{"compound": "amorphous Ga-Zn oxide (Ga:Zn = 1:5)", "system": "O atom (bonded to 4 Zn; 3.16 Å from the defect) at an O vacancy holding one H (charge +1; as H on metal; the missing O was bonded to 2 Ga and 1 Zn; nearest metals Ga at 1.7 Å, Zn at 2.0 Å, Ga at 2.9 Å, Zn at 3.1 Å and Ga at 3.4 Å)", "method": "DFT (r2SCAN)", "remark": "such values missed their lab check; a learned potential made the glass", "nuclear quadrupole coupling constant C_Q of ¹⁷O [MHz]": 2.34, "quadrupole asymmetry parameter η": 0.25}
{"compound": "amorphous In-Ga-Zn oxide (In:Ga:Zn = 1:4:1)", "system": "O atom (bonded to 3 Ga; 2.63 Å from the defect) at interstitial H (charge -1; as H on metal; nearest metals Zn at 1.6 Å, Ga at 1.8 Å, Ga at 2.4 Å, Ga at 2.8 Å and Ga at 2.9 Å)", "method": "HSE06 on r2SCAN geometries", "remark": "such values missed their lab check; a learned potential made the glass; usually not the lowest form at this charge; includes a lasting rearrangement of the glass", "nuclear quadrupole coupling constant C_Q of ¹⁷O [MHz]": 6.55}
{"compound": "amorphous multicomponent oxide with In, Ga and Zn cations in a mole ratio of 3:1:2", "system": "O atom (bonded to 2 In and 2 Ga; 3.86 Å from the defect) at an O vacancy (charge +2; the missing O was bonded to 4 In; nearest metals In at 2.3 Å, In at 2.4 Å, In at 2.5 Å, In at 2.6 Å and Ga at 3.5 Å)", "method": "HSE06 on r2SCAN geometries", "remark": "such values missed their lab check; a learned potential made the glass", "nuclear quadrupole coupling constant C_Q of ¹⁷O [MHz]": 4.00}
{"compound": "amorphous multicomponent oxide with In, Ga and Zn cations in a mole ratio of 5:1:6", "system": "O atom (bonded to 1 In and 3 Zn; 2.82 Å from the defect) at two interstitial H from a split H2 (charge 0; as one H on metal and a hydroxyl; the metals nearest to either H are Zn at 1.7 Å, Zn at 1.8 Å, In at 2.7 Å, Zn at 2.7 Å and Zn at 2.7 Å)", "method": "LAK on r2SCAN geometries", "remark": "such values missed their lab check; a learned potential made the glass", "nuclear quadrupole coupling constant C_Q of ¹⁷O [MHz]": -2.15}
{"compound": "amorphous gallium zinc oxide with an atomic Ga:Zn ratio of 1:1", "system": "O atom (bonded to 1 Ga and 2 Zn; 3.39 Å from the defect) at interstitial H (charge -1; as a hydroxyl; nearest metals Zn at 2.6 Å, Ga at 2.6 Å, Zn at 2.7 Å, Zn at 2.8 Å and Ga at 2.9 Å)", "method": "HSE06 on r2SCAN geometries", "remark": "such values missed their lab check; a learned potential made the glass; metals trap two of the electrons", "nuclear quadrupole coupling constant C_Q of ¹⁷O [MHz]": 4.24}
{"compound": "amorphous indium gallium oxide with an atomic In:Ga ratio of 3:1", "system": "O atom (neighbours In at 2.07 Å (which has 6 O), In at 2.10 Å (4 O), In at 2.11 Å (5 O); 2.62 Å from the defect) at an O vacancy holding one H (charge -1; as H on metal; the missing O was bonded to 4 In; nearest metals In at 1.7 Å, In at 2.3 Å, In at 2.4 Å, In at 2.7 Å and In at 3.2 Å)", "method": "HSE06 on r2SCAN geometries", "remark": "such values missed their lab check; a learned potential made the glass; it may ionize in a larger cell; metals trap two of the electrons, and in HSE06 such forms are almost never as stable as charge +1", "nuclear quadrupole coupling constant C_Q of ¹⁷O [MHz]": 4.47, "quadrupole asymmetry parameter η": 0.58}
{"compound": "amorphous indium zinc oxide with an atomic In:Zn ratio of 1:3", "system": "O atom (bonded to 4 Zn; 3.59 Å from the defect) at an O vacancy (charge +2; the missing O was bonded to 2 In and 2 Zn; nearest metals In at 2.4 Å, In at 2.5 Å, Zn at 2.5 Å, Zn at 2.9 Å and Zn at 2.9 Å)", "method": "LAK on r2SCAN geometries", "remark": "such values missed their lab check; a learned potential made the glass", "nuclear quadrupole coupling constant C_Q of ¹⁷O [MHz]": 1.56}
{"compound": "amorphous multicomponent oxide with In, Ga and Zn cations in a mole ratio of 2:1:2", "system": "O atom (bonded to 1 In, 1 Ga and 2 Zn at 1.96 to 2.18 Å), undefected host, quenched structure no. 5", "method": "LAK on r2SCAN geometries", "remark": "such values missed their lab check; a learned potential made the glass", "nuclear quadrupole coupling constant C_Q of ¹⁷O [MHz]": -1.72}
{"compound": "amorphous multicomponent oxide with In, Ga and Zn cations in a mole ratio of 4:2:3", "system": "O atom (bonded to 2 In and 1 Zn; 2.81 Å from the defect) at an O vacancy with one H 2.8 Å away (charge -1; as H on metal; the missing O was bonded to 3 In; the metals nearest to the vacant site are In at 1.9 Å, In at 2.0 Å, In at 2.5 Å, In at 3.1 Å and In at 3.2 Å)", "method": "HSE06 on r2SCAN geometries", "remark": "such values missed their lab check; a learned potential made the glass; metals trap two of the electrons, and in HSE06 such forms are almost never as stable as charge +1", "nuclear quadrupole coupling constant C_Q of ¹⁷O [MHz]": 5.43}
{"compound": "amorphous gallium zinc oxide with an atomic Ga:Zn ratio of 2:1", "system": "O atom (of a hydroxyl; neighbours Ga at 1.84 Å (which has 4 O), Zn at 2.00 Å (4 O); H at 0.973 Å; 0.97 Å from the defect) at interstitial H (charge +1; as a hydroxyl; nearest metals Ga at 2.5 Å, Zn at 2.6 Å, Ga at 3.2 Å, Zn at 3.3 Å and Ga at 3.3 Å)", "method": "LAK on r2SCAN geometries", "remark": "such values missed their lab check; a learned potential made the glass; includes a lasting rearrangement of the glass; the sign means little, as η is near 1", "nuclear quadrupole coupling constant C_Q of ¹⁷O [MHz]": 7.02, "quadrupole asymmetry parameter η": 0.94}
{"compound": "amorphous indium gallium oxide with an atomic In:Ga ratio of 1:2", "system": "O atom (bonded to 1 In and 2 Ga; 3.29 Å from the defect) at interstitial H (charge -1; as a hydroxyl; nearest metals Ga at 2.4 Å, In at 2.8 Å, Ga at 2.9 Å, Ga at 3.1 Å and Ga at 3.4 Å)", "method": "LAK on r2SCAN geometries", "remark": "such values missed their lab check; a learned potential made the glass; metals trap two of the electrons, and in HSE06 such forms are almost never as stable as charge +1", "nuclear quadrupole coupling constant C_Q of ¹⁷O [MHz]": 4.87}
{"compound": "amorphous gallium zinc oxide with an atomic Ga:Zn ratio of 5:1", "system": "O atom (bonded to 2 Ga and 1 Zn; to 2 Ga and 2 Zn without the defect; 2.08 Å from the defect) at an O vacancy (charge 0; the missing O was bonded to 3 Ga; nearest metals Ga at 1.5 Å, Ga at 1.6 Å, Ga at 2.2 Å, Ga at 3.1 Å and Zn at 3.5 Å)", "method": "DFT (r2SCAN)", "remark": "such values missed their lab check; a learned potential made the glass", "nuclear quadrupole coupling constant C_Q of ¹⁷O [MHz]": 4.68, "quadrupole asymmetry parameter η": 0.27}